Calculated properties

- SnGe₃ (Pmn2₁): r2SCAN formation enthalpy 0.05 eV/atom
- InGa3Sb4 (P-43m): HSE06 formation enthalpy -0.23 eV/atom
- Ti₂PtCuAl₂ (P-6m2): TM formation enthalpy -0.57 eV/atom
- Hf₂S₂SeTe (P3m1): HSE06 (remark: doubtful: it includes the strain energy of another functional's geometry) formation enthalpy -1.49 eV/atom
- MgZn₅S₂Se₄ (Cm): PBEsol formation enthalpy -0.81 eV/atom
- WNb₂Al (P4/mmm): MS0 formation enthalpy -0.13 eV/atom
- Y₃CuGa₂Al₃ (P-62m): SCAN formation enthalpy -0.69 eV/atom
- Mo3Co (Cmmm): PBEsol formation enthalpy 0.06 eV/atom
- Ca₃SnSe₄ (Pm-3m): PET-OMAD-S (machine-learned potential) formation enthalpy -1.65 eV/atom
- Sn₈GeSi (I-4): MS-B86bl (remark: doubtful: it includes the strain energy of another functional's geometry) formation enthalpy 0.05 eV/atom
- Nb₃MoS₈ (R3m): rVV10 formation enthalpy -1.11 eV/atom
- CdAg₂VS₄ (I-4): r2SCAN+rVV10 formation enthalpy -0.63 eV/atom
- Ba₂Sb₂S₅ (P2₁/c): r2SCAN+D3(BJ) (remark: doubtful: it includes the strain energy of another functional's geometry) formation enthalpy -1.39 eV/atom
- TaWMo2P4 (Amm2): PET-OMat-S (machine-learned potential) formation enthalpy -0.66 eV/atom
- Hf₃VN (Pm-3m): WC (remark: doubtful: it includes the strain energy of another functional's geometry) formation enthalpy -0.67 eV/atom
- Fr3ScF6 (I4/m): PBEsol+SOC (remark: doubtful: it includes the strain energy of another functional's geometry) formation enthalpy -3.24 eV/atom
- In₂GaAlN₄ (P3m1): LDA (remark: doubtful: it includes the strain energy of another functional's geometry) formation enthalpy -0.60 eV/atom
- La₆Al₂NO (Fm-3m): HSE06 (remark: doubtful: it includes the strain energy of another functional's geometry) formation enthalpy -1.17 eV/atom
- Y₂TeH₄ (R-3m): r2SCAN formation enthalpy -0.97 eV/atom
- tungsten sulfide tetrachloride (WSCl₄) (P-1): HSE06+D3(BJ) formation enthalpy -0.89 eV/atom
- VWCN (R-3m): HSE06 (remark: doubtful: it includes the strain energy of another functional's geometry) formation enthalpy -0.28 eV/atom
- CaTaNbO₆ (Cm): r2SCAN formation enthalpy -3.18 eV/atom
- KSr₃Zn₂ (P4mm): SevenNet-0 (machine-learned potential) formation enthalpy -0.08 eV/atom
- ZrIr₂Zn (P4/mmm): r2SCAN formation enthalpy -0.73 eV/atom